DFT results

Co1 Se8 Ti4 [#12], with the lattice vectors of Ti₄CoS₈ / HSE06 hybrid DFT / electronic DOS in a window of about ±0.4 eV centered on the Fermi energy: 0.362 states/eV per atom
AlB2-type VB₂ / HSE06 hybrid DFT / electronic DOS in a window of about ±0.4 eV centered on the Fermi energy: 0.273 states/eV per atom
ordered Hf₀.₁₂₅Zr₀.₈₇₅Si [#8] / TM / electronic DOS in a window of about ±0.4 eV centered on the Fermi energy: 0.306 states/eV per atom
La4Zn4Al3In [Pm], -2.25% uniaxial strain along [100], other dimensions held / DFT (PBEsol) / electronic DOS in a window of about ±0.4 eV centered on the Fermi energy: 0.615 states/eV per atom / strain-induced change in total energy: 4.115 meV atom⁻¹ / σ (uniaxial, tension positive): -2.673 GPa
Mn1 Ru4 Sn3 [#139] / HSE06 hybrid DFT / electronic DOS in a window of about ±0.4 eV centered on the Fermi energy: 0.274 states/eV per atom / largest local magnetic moment (spin contribution): 4.298 Bohr magnetons
Cd2 Pb3 Sn1 Te6 [#164] / DFT (PBEsol) / electronic DOS in a window of about ±0.4 eV centered on the Fermi energy: 0.150 states/eV per atom
Cu2 S3 Se1 Sn1 Zn1 [#9], +3% (001) biaxial strain, out-of-plane dimension fixed / r2SCAN meta-GGA / electronic DOS in a window of about ±0.4 eV centered on the Fermi energy: 0.316 states/eV per atom / strain-induced change in total energy: 15.87 meV atom⁻¹ / mean biaxial stress (tension positive): 3.923 GPa
C1 Si1 W4 [#124] / r2SCAN-L / electronic DOS in a window of about ±0.4 eV centered on the Fermi energy: 0.530 states/eV per atom
Cu1 O8 V3 [#12], +1% isotropic strain within the (010) plane / r2SCAN meta-GGA (remark: doubtful) / electronic DOS in a window of about ±0.4 eV centered on the Fermi energy: 0.233 states/eV per atom / strain-induced change in total energy: 15.86 meV atom⁻¹
Al3 Ru4 Ti1 [#123] / BEEF-vdW (remark: doubtful: the average over energy may be far from the value at the Fermi level itself, and can even change the other way) / electronic DOS in a window of about ±0.4 eV centered on the Fermi energy: 0.732 states/eV per atom
C₁₄H₁₂N₂Se₄ [#2] / N12 / electronic DOS in a window of about ±0.4 eV centered on the Fermi energy: 0.104 states/eV per atom
Cu2 Ir1 Mn3 Si6 [#12] / DFT (PBEsol) / electronic DOS in a window of about ±0.4 eV centered on the Fermi energy: 0.533 states/eV per atom / isotropic shear modulus μ (Hill approximation): 63.70 GPa / VRH Young's modulus: 173.8 GPa / Poisson's ratio from the Hill-averaged bulk and shear moduli: 0.364 / polycrystalline longitudinal elastic wave velocity v_l: 6.161 km/s / transverse sound velocity v_t of the polycrystalline aggregate: 2.845 km/s
Pt3 S3 Se7 Ti2 [#156] / OFR2 / electronic DOS in a window of about ±0.4 eV centered on the Fermi energy: 0.249 states/eV per atom
Cu2CdSnS4 [P1] / DFT (PBEsol) / electronic DOS in a window of about ±0.4 eV centered on the Fermi energy: 0.293 states/eV per atom / energy relative to the I4̄2m ordering: 73.36 meV atom⁻¹
Bi1 Te1 [#216] / optB86b-vdW / electronic DOS in a window of about ±0.4 eV centered on the Fermi energy: 0.830 states/eV per atom
Co3 Ni2 Pt1 [#141], +2.4% isotropic strain within the (001) plane / r2SCAN-L / electronic DOS in a window of about ±0.4 eV centered on the Fermi energy: 0.977 states/eV per atom / spin polarisation near the Fermi level: -68.16 % / largest local magnetic moment (spin contribution): 1.836 Bohr magnetons
Mo1 Sn2 [#180] / r2SCAN meta-GGA / electronic DOS in a window of about ±0.4 eV centered on the Fermi energy: 0.440 states/eV per atom
Ga3 Lu1 [#221], with the lattice vectors of UGa₃ / HISS / electronic DOS in a window of about ±0.4 eV centered on the Fermi energy: 0.376 states/eV per atom
MnFe6Ge6 [P6/mmm], -2% uniaxial strain along [11-20] / r2SCAN meta-GGA / electronic DOS in a window of about ±0.4 eV centered on the Fermi energy: 0.445 states/eV per atom / spin polarisation near the Fermi level: -22.81 % / largest local magnetic moment (spin contribution): 3.930 Bohr magnetons / strain-induced change in total energy: 4.200 meV atom⁻¹ / σ (uniaxial, tension positive): -4.889 GPa
CdGd3O [R-3m], -2% uniaxial strain along [0001] / HSE06 hybrid DFT / electronic DOS in a window of about ±0.4 eV centered on the Fermi energy: 0.477 states/eV per atom / largest local magnetic moment (spin contribution): 7.082 Bohr magnetons
Li2Ti3TaO8 [P4332] / OFR2 / electronic DOS in a window of about ±0.4 eV centered on the Fermi energy: 0.458 states/eV per atom
Ru6 Ta1 Ti5 [#65], -3% (100) biaxial strain, out-of-plane dimension fixed / DFT (PBEsol) / electronic DOS in a window of about ±0.4 eV centered on the Fermi energy: 0.430 states/eV per atom / strain-induced change in total energy: 51.38 meV atom⁻¹ / mean biaxial stress (tension positive): -19.86 GPa
Mn1 Si6 [#63], with the lattice vectors of MnAl₆ / r2SCAN+rVV10 / electronic DOS in a window of about ±0.4 eV centered on the Fermi energy: 0.461 states/eV per atom / spin polarisation near the Fermi level: 2.63 % / largest local magnetic moment (spin contribution): 2.776 Bohr magnetons
Ca5Au2 [C2/c], -1.2% uniaxial strain along [010] / r2SCAN meta-GGA / electronic DOS in a window of about ±0.4 eV centered on the Fermi energy: 0.782 states/eV per atom / strain-induced change in total energy: 0.488 meV atom⁻¹ / σ (uniaxial, tension positive): -0.344 GPa